C$_{24}$H$_{12}$B$_{2}$N$_{4}$O$_{4}$ in P-1
functional: r2SCAN+rVV10 shifted to the HSE06 gap
absorption coefficient at 589 nm from direct transitions: 24 per μm

F$_{6}$KLiTi in P312
functional: r2SCAN
rms displacement of F along c at 298 K: 0.167 Å
rms vibrational amplitude of fluorine in a direction perpendicular to c at 298 K: 0.152 Å

BeCu$_{2}$S$_{4}$Si in I-42m, electrons
functional: HSE06 + SOC
maximum PF/τ at 300 K: 24 ×10¹⁰ W/(m K² s)
maximum PF/τ at 600 K: 74 ×10¹⁰ W/(m K² s)
maximum PF/τ at 900 K: 120 ×10¹⁰ W/(m K² s)

Au$_{4}$Ti$_{11}$Zn$_{9}$ in Cmmm, 197Au Mössbauer spectrum
functional: r2SCAN
quadrupole splitting (QS) at the Au site: -1.75 mm/s
EFG V$_{zz}$ (Au): -16.5 ×10²¹ V/m²
EFG asymmetry parameter η at the Au site: 0.11

hexagonal Ce2AuSi3 in P-6m2, hexagonal, 197Au Mössbauer spectrum
functional: r2SCAN
quadrupole splitting (QS) at the Au site: 3.42 mm/s
EFG V$_{zz}$ (Au): 32.2 ×10²¹ V/m²
EFG asymmetry parameter η at the Au site: 0.00

Rb$_{2}$Mn$_{2}$C$_{12}$O$_{12}$·2H$_{2}$O in P2$_{1}$/c
functional: r2SCAN + SOC
magneto-crystalline anisotropy energy density K$_{MCA}$: 0.0047 MJ/m³
magnetic anisotropy energy (MAE): 0.0056 meV per magnetic atom

As$_{4}$BeGe$_{2}$Zn in I-4
functional: r2SCAN
rms atomic displacement of beryllium per Cartesian direction at 298 K: 0.097 Å
rms atomic displacement of zinc per Cartesian direction at 298 K: 0.096 Å
rms atomic displacement of germanium per Cartesian direction at 298 K: 0.082 Å
rms atomic displacement of arsenic per Cartesian direction at 298 K: 0.082 Å

NdO$_{6}$Sr$_{2}$Ta in P2$_{1}$/c, tungsten replacing tantalum
functional: r2SCAN with HSE06 band edges
remark: further charges may be stable
zero-phonon energy for hole capture at a centre of charge 0: 4.14 eV

BaBiPtSb in Cmcm
functional: r2SCAN+rVV10
EFG V$_{zz}$ (Pt): -5.39 ×10²¹ V/m²
EFG asymmetry parameter η at the Pt site: 0.69

AuSbYb in P6$_{3}$mc, 197Au Mössbauer spectrum
functional: r2SCAN
quadrupole splitting (QS) at the Au site: 1.18 mm/s
EFG V$_{zz}$ (Au): 11.1 ×10²¹ V/m²
EFG asymmetry parameter η at the Au site: 0.00

BiInSe$_{3}$ in R3m, selenium antisite on the indium site
functional: DD-RSH-CAM
remark: further charges may be stable
charge-state transition level (+/-) referenced to the VBM: 0.64 eV
charge-state transition level (+/-) under the CBM: 0.60 eV

Al$_{2}$Cu$_{2}$Hf$_{2}$NiPt in P-4m2
functional: r2SCAN
EFG V$_{zz}$ (Pt): -1.11 ×10²¹ V/m²
EFG asymmetry parameter η at the Pt site: 0.00

MgCo4P2 in P42/mnm
functional: r2SCAN + SOC
magneto-crystalline anisotropy energy density K$_{MCA}$: -0.50 MJ/m³
magnetic anisotropy energy (MAE): -0.064 meV per magnetic atom

Fe$_{2}$Ir$_{5}$Ru$_{2}$ in C2/m
functional: r2SCAN + SOC
μ$_{orb}$ of Fe (spins ∥ [−0.14 0 1]): 0.092 μ_B
μ$_{orb}$ of Ru (spins ∥ [−0.14 0 1]): 0.008 μ_B
Ru orbital moment for magnetization along the b axis: 0.018 μ_B

B$_{2}$Ir$_{5}$MgZr$_{2}$ in P4/mbm
functional: r2SCAN
EFG V$_{zz}$ (B): -0.27 ×10²¹ V/m²
magnitude of the B quadrupole coupling constant: 0.265 MHz

ordered LaCo$_{2}$Ga$_{0.5}$Al$_{0.5}$ in P-3m1
functional: r2SCAN + SOC
magneto-crystalline anisotropy energy density K$_{MCA}$: -1.38 MJ/m³
magnetic anisotropy energy (MAE): -0.34 meV per magnetic atom